First-principles data

| Crystal | Space group | Theory | Result | measured |
|---|---|---|---|---|
| wurtzite ZnO | P63mc | GGA-PBEsol | elastic constant C33 213.8 GPa; elastic constant C44 36.26 GPa; Poisson's ratio νH in the Hill approximation 0.372; aggregate compressional wave velocity VP 5.927 km s⁻¹; transverse acoustic velocity vT in polycrystalline form 2.673 km s⁻¹; θD from the mean sound velocity 393.5 K | C33 = 210.9 GPa (zincite, single crystal, 298 K), C44 = 42.5 GPa (hexagonal, single crystal, 293 K), Poisson's ratio = 0.358 (hexagonal, 293 K, polycrystal average from single-crystal data), longitudinal speed of sound = 6350 m/s, or 6.35 km/s, transverse speed of sound = 2945 m/s (wurtzite), Debye temperature = 416 K (wurtzite, extrapolated to 0 K) |
| hexagonal Li3Ag | P63/mmc, No. 194 | PBE+D3(BJ) | elastic constant C33 65.64 GPa; elastic constant C44 15.08 GPa; Poisson's ratio νH in the Hill approximation 0.280; aggregate compressional wave velocity VP 3.882 km s⁻¹; transverse acoustic velocity vT in polycrystalline form 2.147 km s⁻¹; θD from the mean sound velocity 285.3 K | - |
| BiLiOS | P4/nmm | vdW-DF-cx | elastic constant C33 85.63 GPa; elastic constant C44 40.52 GPa; Poisson's ratio νH in the Hill approximation 0.260 | - |
| tetragonal AuI | P42/ncm, No. 138 | DFT-LDA | elastic constant C33 35.40 GPa; elastic constant C44 8.50 GPa; Poisson's ratio νH in the Hill approximation 0.320 | - |